Calculated properties

Ag3 F7 Ge1 in Cm was studied in DFT-r2SCAN, where its elastic constant (C44) equals 7.5 GPa, its elastic constant (C55) equals 17.3 GPa, its elastic constant (C66) equals 12.9 GPa, its elastic constant (C15) equals 8.5 GPa, its elastic constant (C25) equals -9.2 GPa and its elastic constant (C35) equals -7.9 GPa.
Within r2SCAN+U shifted to the HSE06 gap, trigonal Mn2Sb2O7 is found to have a theoretical onset above band gap of 1.77 eV, an onset of direct absorption at 10 per μm of 4.99 eV, a direct absorption at 589 nm of 0.00 per μm and an efficiency of an ideal solar cell 0.5 μm thick by direct absorption of 2.4 %.
Ir1 Ni3 Sb4 Sr2 in P-4m2 was studied in DFT-r2SCAN, where its electrons per atom (filled shells, Ni 3d) equals 9.0, its band centre from the Fermi level (filled shells, Ni 3d) equals -1.84 eV, its electrons per atom (filled shells, Ir 5d) equals 8.4, its band centre from the Fermi level (filled shells, Ir 5d) equals -2.70 eV, its electrons per atom (filled shells, Sb 5s) equals 1.7 and its band centre from the Fermi level (filled shells, Sb 5s) equals -10.02 eV.
Ba2 Ge1 Sn4 Zn3 in P-4m2 was studied in DFT-r2SCAN, where its resistivity times mean free path along worst axis equals 246 ×10⁻¹⁶ Ω m².
Within r2SCAN+U, Ge1 Mn1 O4 in I41md is found to have a bulk over shear modulus of 1.77, a longitudinal sound speed of 8.77 km/s, a transverse sound speed of 4.98 km/s, a mean sound speed of 5.53 km/s, a Debye temperature of 783 K and a minimum lattice thermal conductivity of 2.4 W/(m K).
orthorhombic KSCN was studied in DFT-r2SCAN, where its electrons per atom (filled shells, S 3p) equals 4.4 and its band centre from the valence band top (filled shells, S 3p) equals -1.90 eV.
Within r2SCAN+rVV10, CsGeI2Br in Cm is found to have a mean Bader basin volume (Cs) of 41.9 Å³, a mean Bader basin volume (Ge) of 18.8 Å³, a mean Bader basin volume (I) of 48.7 Å³ and a mean Bader basin volume (Br) of 40.0 Å³.
ZrNb2Co9 in R-3m was studied in DFT-r2SCAN, where its resistivity times mean free path along worst axis equals 16.8 ×10⁻¹⁶ Ω m² and its spin polarisation of current equals 19 %.
LiZn2ReN4 in Pmn21 was studied in DFT-r2SCAN, where its mean electron effective mass equals 1.40 electron masses.
Ag1 Hf1 Zn11 in C2/m was studied in DFT-r2SCAN, where its elastic constant (C44) equals 78.3 GPa, its elastic constant (C55) equals 64.1 GPa, its elastic constant (C66) equals 64.2 GPa, its elastic constant (C15) equals -1.1 GPa, its elastic constant (C25) equals 1.9 GPa and its elastic constant (C35) equals -4.6 GPa.
Ag2 Al1 Bi1 Se4 in Pmn21 was studied in r2SCAN+rVV10, where its electron density of states mass equals 0.79 m_e, its effective density of conduction states at 300 K equals 1.8e+19 per cm³, its distance to the next conduction band equals 0.00 eV, its hole mass equals 0.68 m_e, its hole density of states mass equals 2.1 m_e and its effective density of valence states at 300 K equals 7.4e+19 per cm³.
Within DFT-r2SCAN, Ti3CSe in Cmcm is found to have a formation energy of -1.02 eV per atom.
Within DFT-r2SCAN, Ge2 Ru1 Sc2 in P4/mbm is found to have a formation energy of -0.85 eV per atom.
Within DFT-r2SCAN, Yb in P63/mmc is found to have a states at the Fermi level per eV per atom of its element (Yb 5d) of 0.73 and a states at the Fermi level per eV per atom of its element (Yb 4f) of 0.34.
Within DFT-r2SCAN, Al1 B10 Ta4 in P6/mmm is found to have a nearest neighbours (B–B) of 1.76 Å, a nearest neighbours (Al–B) of 2.39 Å and a nearest neighbours (Ta–B) of 2.40 Å.
Ca1 Mn1 O8 P2 in C2/m was studied in r2SCAN+U, where its elastic constant (C46) equals -19.2 GPa.
Sr3LaTe4 in Cmmm was studied in r2SCAN+rVV10, where its resistivity times mean free path along worst axis equals 43.2 ×10⁻¹⁶ Ω m².
Within DFT-r2SCAN, Li2 S4 Th1 Tl2 in C2/m is found to have a nearest neighbours (Li–S) of 2.44 Å, a nearest neighbours (Th–S) of 2.80 Å and a nearest neighbours (Tl–S) of 3.26 Å.
ScPaTi2O8 in I-4 was studied in DFT-r2SCAN, where its electron density of states mass equals 24 m_e, its effective density of conduction states at 300 K equals 2.9e+21 per cm³, its distance to the next conduction band equals 0.02 eV, its hole mass equals 1.6 m_e, its hole density of states mass equals 4.0 m_e and its effective density of valence states at 300 K equals 2e+20 per cm³.
YbHfIr2 in P4/mmm was studied in DFT-r2SCAN, where its sizes of spin moments (with spin-orbit coupling, Yb) equals 0.29 μB and its net spin moment (with spin-orbit coupling) equals 0.30 μB per formula unit.
Within DFT-r2SCAN, Al3 Au1 Ca3 in C2/m is found to have a resistivity times mean free path along worst axis of 30.3 ×10⁻¹⁶ Ω m².
Co1 Ge2 Zr1 in P4/nmm was studied in DFT-r2SCAN, where its elastic constant (C11) equals 212 GPa, its elastic constant (C12) equals 67.1 GPa, its elastic constant (C13) equals 81.7 GPa, its elastic constant (C33) equals 179 GPa, its elastic constant (C44) equals 101 GPa and its elastic constant (C66) equals 112 GPa.
KC6OF5·2H2O in C2/c was studied in r2SCAN+rVV10, where its electron density of states mass equals 0.74 m_e, its effective density of conduction states at 300 K equals 1.6e+19 per cm³, its distance to the next conduction band equals 1.12 eV, its hole mass equals 4.3 m_e, its hole density of states mass equals 5.5 m_e and its effective density of valence states at 300 K equals 3.3e+20 per cm³.
Within DFT-r2SCAN, Ge2 Pt1 Sn1 Sr1 in I4mm is found to have a states at the Fermi level per eV per atom of its element (Sr 4d) of 0.18, a states at the Fermi level per eV per atom of its element (Pt 5d) of 0.24, a states at the Fermi level per eV per atom of its element (Sn 5s) of 0.033, a states at the Fermi level per eV per atom of its element (Sn 5p) of 0.34, a states at the Fermi level per eV per atom of its element (Ge 4s) of 0.059 and a states at the Fermi level per eV per atom of its element (Ge 4p) of 0.34.
Within DFT-r2SCAN, Ga4 Nb2 Sc1 in I4/mmm is found to have a field gradient Vzz (Sc) of 3.52 ×10²¹ V/m², a field gradient's asymmetry (Sc) of 0.00, a quadrupole coupling size (Sc) of 18.7 MHz, a highest NQR line (Sc) of 4.01 MHz, a field gradient Vzz (Nb) of -9.53 ×10²¹ V/m² and a field gradient's asymmetry (Nb) of 0.00.
Within DFT-r2SCAN, Y2Rh3IrSi4 in P-4m2 is found to have a mean Bader charge (Y) of 1.80 e, a mean Bader charge (Rh) of -1.46 e, a mean Bader charge (Ir) of -1.70 e and a mean Bader charge (Si) of 0.62 e.
Mg3 Pd1 in Pmmn was studied in DFT-r2SCAN, where its absorption of a small sphere in water (400 to 700 nm) equals 21 μm²/μm³ and its absorption of a small sphere in water (700 to 1350 nm) equals 3.2 μm²/μm³.
Rb1 S5 Si1 Ta1 in P-1 was studied in r2SCAN+rVV10, where its elastic constant (C45) equals 0.0 GPa, its elastic constant (C46) equals -0.1 GPa and its elastic constant (C56) equals -3.2 GPa.
Within DFT-r2SCAN, Y3PtGa3Sn2 in P-62m is found to have a permittivity at 633 nm (ε1) of 8.6 and a permittivity at 633 nm (ε2) of 25.
Li4Am(BO3)2 in P42/mnm was studied in DFT-r2SCAN, where its sizes of spin moments (with spin-orbit coupling, Am) equals 5.96 μB and its net spin moment (with spin-orbit coupling) equals 6.86 μB per formula unit.
Within r2SCAN+U, Cr1 K1 O7 V2 in P2/c is found to have a Curie temperature of 12 K, a mean field temperature of 24 K, a Curie Weiss temperature of 24 K and a magnon bandwidth of 6.9 meV.
K3CuS2 in R-3c was studied in r2SCAN+rVV10, where its mean Bader charge (K) equals 0.79 e, its mean Bader charge (Cu) equals 0.16 e and its mean Bader charge (S) equals -1.27 e.